Computed values

With hybrid DFT (HSE06), we obtain for AlGa5Si6P6 [Cm] a mixing energy relative to AlSiP and GaSiP in the R3m structure of -2.510 meV per atom.